With r²SCAN, we obtain for NaCoO2 in Pna21, orthorhombic a formation energy of -1.43 eV per atom.

Calculations on Pb2Mn7O9 in Immm, orthorhombic with r²SCAN+U yield a formation energy of -1.76 eV per atom.

Calculations on BaPbMn2O6 in P63/mmc with GGA-PBE yield a formation energy of -1.84 eV per atom.

With GGA-PBE, we obtain for Cu5Ge2S7 in C2, monoclinic a formation energy of -0.34 eV per atom.

Calculations on CaZrNi4 in F-43m, cubic with r²SCAN yield a formation energy of -0.22 eV per atom.

Calculations on YHf2CuGa2 in Cmcm, orthorhombic with r²SCAN yield a formation energy of -0.45 eV per atom.

With r²SCAN+rVV10, we obtain for Ti4Ta5C8O2 in P-3m1 a formation energy of -1.21 eV per atom.

Calculations on Ti2TaNb2Ru5 in R-3m, rhombohedral with GGA-PBE yield a formation energy of -0.43 eV per atom.

With r²SCAN, we obtain for NaBaTiNbO6 in R3m, rhombohedral a formation energy of -3.05 eV per atom.

With r²SCAN+rVV10, we obtain for PaO2F in P21/c a formation energy of -3.90 eV per atom.

Calculations on Sc2InCl2F5 in Amm2, orthorhombic with r²SCAN+rVV10 yield a formation energy of -3.36 eV per atom.

With r²SCAN+rVV10, we obtain for ScOBr in Pmmn, orthorhombic a formation energy of -3.08 eV per atom.